First-principles data

| Formula | Space group | Theory | Formation energy [eV atom⁻¹] |
|---|---|---|---|
| Au2 Ge1 Mg1 Sr1 | Imm2, No. 44 | DFT-r2SCAN | -0.61 |
| Br1 H1 Hf1 Se1 | R3m, No. 160 | r2SCAN+rVV10 | -1.27 |
| As1 Sc1 Se1 Y1 | R3m, No. 160 | DFT-r2SCAN | -1.79 |
| Cu2PaF8 | Fmm2 | r2SCAN+U | -2.94 |
| Na4InNp3S8 | R-3m | DFT-r2SCAN | -1.70 |
| Au4 Cu2 Y1 | I4/mmm, No. 139 | DFT-r2SCAN | -0.40 |
| K2Ag2GeBr6 | C2/m | r2SCAN+rVV10 | -0.97 |
| SrMg9Ag3 | C2/m | DFT-r2SCAN | -0.13 |